amorphous SiO2 film surface with an areal OH density of 4.1/nm², bis(ethylbenzene)molybdenum adsorbed on a full inhibitor layer of (dimethylamino)trimethylsilane (bound by SiMe3(NMe2) + H* → SiC3H9* + C2H7N; 2.8 per nm²), less one molecule per cell,, 10 Pa gas pressure, 1.45 nm² cell by transition-state theory on r2SCAN+rVV10 (remark: not checked against measurements; one patch of a glass that a learned potential made; the slab has a lower form; with estimated vibrations) → log10 of the fractional coverage of physisorbed or chemisorbed intact molecules in equilibrium with the gas at 250 °C, not counting reactions -7.1